Simulation summary

KAc2TaO6 (space group C2/m) / r²SCAN shifted to the HSE06 gap / E_onset (direct absorption, α = 1/μm) 5.56 eV / calculated optical absorption onset relative to Eg 0.30 eV / E_onset (direct absorption, α = 10/μm) 6.20 eV / direct optical absorption coefficient α at λ = 589 nm 0.00 per μm / theoretical maximum power conversion efficiency of a 0.5 μm thick solar cell from direct absorption 0.0 %
hexagonal RbNiF3 (space group P63/mmc) / r²SCAN+U shifted to the HSE06 gap / E_onset (direct absorption, α = 1/μm) 6.40 eV / calculated optical absorption onset relative to Eg 0.25 eV / E_onset (direct absorption, α = 10/μm) 6.56 eV / direct optical absorption coefficient α at λ = 589 nm 0.00 per μm / theoretical maximum power conversion efficiency of a 0.5 μm thick solar cell from direct absorption 0.0 %
C3H7CdCl2NO2 (space group Pna2_1) / r²SCAN+rVV10 shifted to the HSE06 gap / E_onset (direct absorption, α = 1/μm) 6.15 eV / calculated optical absorption onset relative to Eg 0.34 eV / E_onset (direct absorption, α = 10/μm) 6.40 eV / direct optical absorption coefficient α at λ = 589 nm 0.00 per μm / theoretical maximum power conversion efficiency of a 0.5 μm thick solar cell from direct absorption 0.0 %
C6H4N8O3 (space group C2/c) / r²SCAN+rVV10 shifted to the HSE06 gap / E_onset (direct absorption, α = 1/μm) 3.72 eV / calculated optical absorption onset relative to Eg 0.15 eV / E_onset (direct absorption, α = 10/μm) 3.74 eV / direct optical absorption coefficient α at λ = 589 nm 0.00 per μm / theoretical maximum power conversion efficiency of a 0.5 μm thick solar cell from direct absorption 0.5 %
Mg3Ca4H14 (space group P-62m) / r²SCAN shifted to the HSE06 gap / E_onset (direct absorption, α = 1/μm) 4.47 eV / calculated optical absorption onset relative to Eg 0.26 eV / E_onset (direct absorption, α = 10/μm) 4.76 eV / direct optical absorption coefficient α at λ = 589 nm 0.00 per μm / theoretical maximum power conversion efficiency of a 0.5 μm thick solar cell from direct absorption 0.0 %
BeTlNaF4 (space group P2_1/m) / r²SCAN+rVV10 shifted to the HSE06 gap / E_onset (direct absorption, α = 1/μm) 6.07 eV / calculated optical absorption onset relative to Eg 0.15 eV / E_onset (direct absorption, α = 10/μm) 6.15 eV / direct optical absorption coefficient α at λ = 589 nm 0.00 per μm / theoretical maximum power conversion efficiency of a 0.5 μm thick solar cell from direct absorption 0.0 %
K3NdAs2S8 (space group C2/c) / r²SCAN+rVV10 shifted to the HSE06 gap (remark: 4f levels left out) / E_onset (direct absorption, α = 1/μm) 3.20 eV / calculated optical absorption onset relative to Eg 0.45 eV / E_onset (direct absorption, α = 10/μm) 3.58 eV / direct optical absorption coefficient α at λ = 589 nm 0.00 per μm / theoretical maximum power conversion efficiency of a 0.5 μm thick solar cell from direct absorption 2.7 %
C24H22O4 (space group P-1) / r²SCAN+rVV10 shifted to the HSE06 gap / E_onset (direct absorption, α = 1/μm) 4.07 eV / calculated optical absorption onset relative to Eg 0.04 eV / E_onset (direct absorption, α = 10/μm) 4.20 eV / direct optical absorption coefficient α at λ = 589 nm 0.00 per μm / theoretical maximum power conversion efficiency of a 0.5 μm thick solar cell from direct absorption 0.0 %
ZnCoPO5H (space group P-1) / r²SCAN+U shifted to the HSE06 gap / E_onset (direct absorption, α = 1/μm) 4.93 eV / calculated optical absorption onset relative to Eg 0.50 eV / E_onset (direct absorption, α = 10/μm) 6.63 eV / direct optical absorption coefficient α at λ = 589 nm 0.00 per μm / theoretical maximum power conversion efficiency of a 0.5 μm thick solar cell from direct absorption 0.0 %
AgBiMo4O14 (space group I4) / r²SCAN shifted to the HSE06 gap+SOC / E_onset (direct absorption, α = 1/μm) 4.03 eV / calculated optical absorption onset relative to Eg 0.35 eV / E_onset (direct absorption, α = 10/μm) 4.60 eV / direct optical absorption coefficient α at λ = 589 nm 0.00 per μm / theoretical maximum power conversion efficiency of a 0.5 μm thick solar cell from direct absorption 0.1 %
MgSnTeO6 (space group P-31c) / r²SCAN shifted to the HSE06 gap / E_onset (direct absorption, α = 1/μm) 3.23 eV / calculated optical absorption onset relative to Eg 0.11 eV / E_onset (direct absorption, α = 10/μm) 5.30 eV / direct optical absorption coefficient α at λ = 589 nm 0.00 per μm / theoretical maximum power conversion efficiency of a 0.5 μm thick solar cell from direct absorption 2.4 %
LuNO5H2 (space group P2_1) / r²SCAN+rVV10 shifted to the HSE06 gap / E_onset (direct absorption, α = 1/μm) 5.63 eV / calculated optical absorption onset relative to Eg 0.02 eV / E_onset (direct absorption, α = 10/μm) 6.02 eV / direct optical absorption coefficient α at λ = 589 nm 0.00 per μm / theoretical maximum power conversion efficiency of a 0.5 μm thick solar cell from direct absorption 0.0 %
SrBa4S5 (space group Immm) / r²SCAN+rVV10 shifted to the HSE06 gap / E_onset (direct absorption, α = 1/μm) 3.29 eV / calculated optical absorption onset relative to Eg 0.14 eV / E_onset (direct absorption, α = 10/μm) 3.60 eV / direct optical absorption coefficient α at λ = 589 nm 0.00 per μm / theoretical maximum power conversion efficiency of a 0.5 μm thick solar cell from direct absorption 2.3 %
KCs2At3 (space group P-3m1) / r²SCAN shifted to the HSE06 gap+SOC / E_onset (direct absorption, α = 1/μm) 3.22 eV / calculated optical absorption onset relative to Eg 0.02 eV / E_onset (direct absorption, α = 10/μm) 4.26 eV / direct optical absorption coefficient α at λ = 589 nm 0.00 per μm / theoretical maximum power conversion efficiency of a 0.5 μm thick solar cell from direct absorption 2.6 %
PuHF5 (space group C2/c) / r²SCAN+rVV10 shifted to the HSE06 gap / E_onset (direct absorption, α = 1/μm) 4.56 eV / calculated optical absorption onset relative to Eg 0.64 eV / E_onset (direct absorption, α = 10/μm) 6.88 eV / direct optical absorption coefficient α at λ = 589 nm 0.00 per μm / theoretical maximum power conversion efficiency of a 0.5 μm thick solar cell from direct absorption 0.0 %
C16H16HgN2O8S2 (space group P-1) / r²SCAN+rVV10 shifted to the HSE06 gap / E_onset (direct absorption, α = 1/μm) 3.88 eV / calculated optical absorption onset relative to Eg 0.17 eV / E_onset (direct absorption, α = 10/μm) 4.45 eV / direct optical absorption coefficient α at λ = 589 nm 0.00 per μm / theoretical maximum power conversion efficiency of a 0.5 μm thick solar cell from direct absorption 0.2 %